## bare copper(111), reaction SiH3(NiPr2) → SiH2(NiPr2)* + H* (SiH3(NiPr2) = (diisopropylamino)silane), 10 Pa gas pressure, 0.88 nm² cell
transition-state theory on optB88-vdW//r²SCAN+rVV10 results
remark: r2SCAN+rVV10 missed its lab check on sticking probabilities; no saddle was found
log10 of the reaction probability at 250 °C: 0.0

## two-atom system of uncharged Zr and Mo in free space, zero of energy at infinitely separated atoms, lowest electronic state obtained
scalar-relativistic MP2 results
remark: not checked against measurements; far from CCSD(T), as second order isn't enough
interaction potential at an internuclear distance of 1.4 Å: 18.29 eV
interaction potential at an internuclear distance of 1.5 Å: 7.269 eV
interaction potential at an internuclear distance of 1.6 Å: 0.517 eV
interaction potential at an internuclear distance of 2 Å: -5.189 eV

## the reaction C2H6* → C2H5* + H* on Mo/N-terminated β-Mo2N(001)
harmonic transition-state theory on r²SCAN+rVV10//rev-vdW-DF2 results
remark: the same calculation in rev-vdW-DF2 missed its lab check on barriers
log10 of the forward rate constant in s⁻¹ at 200 °C: 5.5
log10 of the forward rate constant in s⁻¹ at 300 °C: 6.6
log10 of the forward rate constant in s⁻¹ at 400 °C: 7.4
log10 of the reverse rate constant in s⁻¹ at 300 °C, per site at unit coverages: 5.4
log10 γ at 300 °C, γ = reaction probability per gas-surface collision: -4.5

## Pt2CuAl (P4/mmm), at the r2SCAN equilibrium geometry
HSE06 + Boltzmann transport with a constant mean free path results
remark: the same calculation in r2SCAN missed its lab check
apparent charge-carrier density from the modulus of the mean Hall constant at 295 K: 1.35 ×10²² cm⁻³
Hall mobility μH at 295 K per nanometer of mean free path: 2.48 cm²/Vs